We ran PBE+D3(BJ) on VPtTe$_4$ [#10] ((001)-plane biaxial strain: -1%) and found that its longest distance from V to its first shell of neighbours is 2.709 Å and its strain normal to the (001) plane is 1.101 %.
When AuFeV$_2$O$_7$ [#5] ((001)-plane biaxial strain: +1%) is calculated with PBE, the longest distance from V to its first shell of neighbours is 1.806 Å and the strain normal to the (001) plane is -0.788 %.
We ran PBEsol on ZrTiV$_2$O$_8$ [#21] (uniaxially strained by -1.5% along [100]) and found that its longest distance from V to its first shell of neighbours is 1.934 Å and its mean transverse strain is 0.656 %.
We ran PBEsol on TiVO4 [Cmmm] (-2.4% biaxial strain in the (100) plane) and found that its longest distance from V to its first shell of neighbours is 1.938 Å and its strain normal to the (100) plane is 0.892 %.
We ran PBE+D3(BJ) on VSnS$_4$ [#10] ((100)-plane biaxial strain: +1.5%) and found that its longest distance from V to its first shell of neighbours is 2.408 Å and its strain normal to the (100) plane is -1.365 %.
We ran PBEsol on Sc$_2$TaVAl$_2$As$_2$ [#6] (under an applied pressure of 1.5 GPa) and found that its longest distance from V to its first shell of neighbours is 2.875 Å and its change in volume is -1.203 %.
When VWN$_2$ [#31] ((001)-plane biaxial strain: +4.5%) is calculated with r2SCAN, the longest distance from V to its first shell of neighbours is 2.031 Å and the strain normal to the (001) plane is -4.790 %.
We ran LDA on VTaSi2 [Pmmm] (at 20 GPa) and found that its longest distance from V to its first shell of neighbours is 2.799 Å and its change in volume is -8.488 %.
When NbWV$_2$O$_8$ [#35] ((100)-plane biaxial strain: -1.2%) is calculated with PBEsol, the longest distance from V to its first shell of neighbours is 2.061 Å and the strain normal to the (100) plane is 0.556 %.
We ran PBEsol on TaNb$_2$VO$_{10}$ [#6] ((001)-plane biaxial strain: -2.25%) and found that its longest distance from V to its first shell of neighbours is 2.069 Å and its strain normal to the (001) plane is 1.981 %.
We ran PBEsol on V$_2$NbMoO$_8$ [#65] (uniaxially strained by +1.6% along [001]) and found that its longest distance from V to its first shell of neighbours is 1.968 Å and its mean transverse strain is -0.455 %.
When Ta$_3$VO$_{10}$ [#6] ((001)-plane biaxial strain: +0.8%) is calculated with r2SCAN, the longest distance from V to its first shell of neighbours is 1.749 Å and the strain normal to the (001) plane is -0.691 %.
When TaVO$_5$ [#11] ((100)-plane biaxial strain: -2%) is calculated with PBE, the longest distance from V to its first shell of neighbours is 1.994 Å and the strain normal to the (100) plane is 2.243 %.
We ran PBEsol on VNbO$_4$ [#65] ((010)-plane biaxial strain: +3%) and found that its longest distance from V to its first shell of neighbours is 2.026 Å and its strain normal to the (010) plane is -1.375 %.
We ran PBEsol on V2SnGe [Pmmm] (at 12 GPa) and found that its longest distance from V to its first shell of neighbours is 2.953 Å and its change in volume is -7.057 %.
We ran r2SCAN on Zr$_2$TiVSi$_4$ [#25] (under an applied pressure of 6 GPa) and found that its longest distance from V to its first shell of neighbours is 2.522 Å and its change in volume is -4.117 %.
We ran r2SCAN on Ta2NbVO10 [Pm] (-1% biaxial strain in the (100) plane) and found that its longest distance from V to its first shell of neighbours is 2.017 Å and its strain normal to the (100) plane is 0.722 %.
We ran PBEsol on CuV$_2$O$_6$ [#2] and found that its longest distance from V to its first shell of neighbours is 1.985 Å.
When HfVSi$_4$ [#38] (under an applied pressure of 20 GPa) is calculated with PBE, the longest distance from V to its first shell of neighbours is 2.608 Å and the change in volume is -11.11 %.
We ran r2SCAN on VW$_2$MoSi$_8$ [#10] ((010)-plane biaxial strain: -1%) and found that its longest distance from V to its first shell of neighbours is 2.587 Å and its strain normal to the (010) plane is 0.312 %.
When NbVP$_2$ [#44] ((001)-plane biaxial strain: -3%) is calculated with PBE, the longest distance from V to its first shell of neighbours is 2.407 Å and the strain normal to the (001) plane is 3.157 %.
When VMoCo$_2$Si$_2$ [#31] ((001)-plane biaxial strain: +1.5%) is calculated with PBEsol, the longest distance from V to its first shell of neighbours is 3.217 Å and the strain normal to the (001) plane is -1.127 %.
We ran LDA on HfTi$_2$VO$_8$ [#3] (uniaxially strained by +1% along [010]) and found that its longest distance from V to its first shell of neighbours is 1.922 Å and its mean transverse strain is -0.437 %.
We ran PBE on VO2 [Pmc21] (+1.5% biaxial strain in the (001) plane) (remark: not the ground state) and found that its longest distance from V to its first shell of neighbours is 2.063 Å and its strain normal to the (001) plane is -1.976 %.
We ran PBE on Li$_3$VO$_4$ [#31] (uniaxially strained by -0.8% along [010]) and found that its longest distance from V to its first shell of neighbours is 1.732 Å and its mean transverse strain is 0.235 %.
We ran PBEsol on Nb$_2$TiVO$_8$ [#8] (uniaxially strained by -0.75% along [010]) and found that its longest distance from V to its first shell of neighbours is 2.190 Å and its mean transverse strain is 0.294 %.
When VCl$_2$ [#12] ((001)-plane biaxial strain: +1.5%) is calculated with PBE+D3(BJ), the longest distance from V to its first shell of neighbours is 2.470 Å and the strain normal to the (001) plane is -1.207 %.
When VTaSe$_4$ [#65] (uniaxially strained by +1.5% along [001]) is calculated with PBE, the longest distance from V to its first shell of neighbours is 2.606 Å and the mean transverse strain is -0.428 %.
We ran r2SCAN on Nb3VO8 [Cmmm] (-1.2% uniaxial strain along [001]) and found that its longest distance from V to its first shell of neighbours is 2.060 Å and its mean transverse strain is 0.381 %.
When VWSi$_4$ [#65] (uniaxially strained by +0.5% along [100]) is calculated with r2SCAN, the longest distance from V to its first shell of neighbours is 2.606 Å and the mean transverse strain is -0.056 %.
We ran PBE+D3(BJ) on InVSe4 [Pmn21] (-1.6% biaxial strain in the (001) plane) and found that its longest distance from V to its first shell of neighbours is 2.560 Å and its strain normal to the (001) plane is 1.533 %.
We ran PBEsol on Ta2TiVC4 [C2/m] (-2% uniaxial strain along [010]) and found that its longest distance from V to its first shell of neighbours is 2.138 Å and its mean transverse strain is 0.483 %.